Calculated properties

Compound & System & Method & Remark & Segregation energy from a substitutional site in bulk Mo (negative if bound) (most stable site) [eV] \\
\hline
Mg at the Σ3 (111)[1-10] symmetric tilt grain boundary in bcc Mo & one solute atom per 0.69 nm² & RPBE & the same calculation in r2SCAN missed its lab check & -0.57 \\